Formula  Symmetry  Method  Bulk resistivity at room temperature [uOhm cm]
YNiGe₂  Cmcm  DFT-r2SCAN  26
MnCo₄Ga₃  Pmmm  DFT-PBEsol  19
YCu₈In₃  R3m  DFT-r2SCAN  15